{"formula": "cubic ruthenium monoaluminide (RuAl)", "sg": "Pm3̄m", "case": "(210) surface, Ru atom 1.08 Å below the topmost atom on the Ru-terminated side of a relaxed 16.0 Å thick (1×1) slab, other side Al-terminated, cleaved between planes 0.67 Å apart", "xc": "r²SCAN", "remark": "r2SCAN probably overstates the clean faces' magnetism", "vertical shift from the bulk lattice site (positive towards the vacuum) [angstrom]": 0.08, "magnitude of the lateral shift from the unrelaxed bulk position [angstrom]": 0.13, "q_Bader [e]": -1.43, "closest Ru-Al contact [angstrom]": 2.583, "atomic magnetic moment [μ_B]": 0.72}